First-principles data

Compound; Symmetry; Case; Theory; Remark; Electron work function [eV]
Rh₂HfY₂; P4/mbm; (100) face, thickness t = 6.9 Å; vdW-DF-cx; -; 2.69
RuTa₃; Fm3̄m; (110) face, thickness t = 4.5 Å; r2SCAN; -; 4.44
TiMoSeTe3; C2/m; sheet, 1 layer; TM; doubtful; 5.10
Ga₃Ta₅; -; slab cut parallel to the (100) plane, ≈10 Å thick, Ga → Al substitution at the outermost Ga sites; PBEsol; -; 4.34
SnIn₂Au₄Sb; I4/mmm; (100) face, thickness t = 11.2 Å; PBEsol; -; 4.32
MoWS₂Se₂; -; Sb(Se) defect (next to 2 Mo and 1 W) in a sheet, 1/12 substitution; HSE06; doubtful; 5.94
SnZr₂; Pnma; (100) face, thickness t = 11.8 Å; HISS; -; 3.59
CoTeBr; Pmmn; freestanding sheet, layer number N = 1; rVV10; -; 5.81
Bi₂Sc₂La₂P; I4/mmm; (100) face, thickness t = 7.3 Å; HSE06; -; 3.18
Zr2SSe2Te; Cm; sheet, 2 layers; rev-vdW-DF2; doubtful; 5.20
Sc2FeAl4Ge2; I4/mmm; (001) surface, 9.4 Å film; TM; -; 3.42
AlInPt₄Y₂; P3̄m1; (101̄0) face, thickness t = 7.7 Å; HSE06; -; 3.85
Nb₂Ti₂CN₃; C2/m; (010) face, thickness t = 6.1 Å; HSE06; -; 3.40
V5Sb4; I4/m; (110) surface, 13.8 Å film; r2SCAN; -; 4.42
PtNi5; P-3m1; (10-10) surface, 6.6 Å film; HSE06; -; 4.57
Ca3Ir2Zn3; Cmcm; (001) surface, 22.2 Å film; r2SCAN; -; 3.83